Simulation summary

Compound & Space group & Method & Volume [A^3/atom] \\
\hline
bulk Janus 3R-molybdenum sulfide selenide & - & r²SCAN+rVV10 & 19.2 \\
KLaRu$_{4}$P$_{4}$ & P4/mmm & DFT-r2SCAN & 19.0 \\
KBeAs & C2/m & DFT-r2SCAN & 24.4 \\
SrNiGe$_{2}$ & Cmcm & r²SCAN+rVV10 & 19.5 \\
CaHgCl4 & P21/c & r²SCAN+rVV10 & 26.8 \\
Th$_{2}$IrGe$_{2}$ & C2/m & DFT-PBEsol & 22.1 \\
Li$_{3}$Ga & P6$_{3}$/mmc & DFT-r2SCAN & 16.5 \\
TaCO$_{4}$ & Cmmm & r²SCAN+D4 & 15.2 \\
CaAlSi & P63/mmc & DFT-r2SCAN & 22.4 \\
TaMoS$_{4}$ & Pmma & rev-vdW-DF2 & 18.6 \\
ordered K$_{0.75}$Na$_{0.25}$F & Fmm2 & DFT-r2SCAN & 17.4 \\
Pd2PtTl2In & Cmmm & DFT-r2SCAN & 21.3 \\
Sc$_{2}$CBr$_{2}$ & R$\bar{3}$m & r²SCAN+rVV10 & 19.9 \\
Ca$_{3}$Ga$_{2}$Ge & Cmcm & r²SCAN+rVV10 & 25.4 \\
YGaCCl$_{2}$ & R3m & rev-vdW-DF2 & 19.7 \\
RbBaNi2H6 & Fm-3m & DFT-r2SCAN & 11.2 \\
NaMgBi & Cmc21 & r²SCAN+rVV10 & 27.5 \\
Ge$_{3}$Br$_{2}$Cl$_{4}$ & P$\bar{1}$ & r²SCAN+rVV10 & 28.0 \\
In$_{3}$TaSe$_{2}$ & P$\bar{6}$m2 & DFT-PBEsol & 23.8 \\
YAuSiH & P3m1 & DFT-PBEsol & 15.0 \\
CsAu$_{3}$ & Cmcm & DFT-r2SCAN & 31.3 \\
phospham (PN$_{2}$H) & P2$_{1}$2$_{1}$2$_{1}$ & r²SCAN+rVV10 & 9.5 \\
LiAuS$_{2}$ & C2/m & DFT-r2SCAN & 19.4 \\
BaSr4CaO6 & P3m1 & DFT-HSE06 & 17.2 \\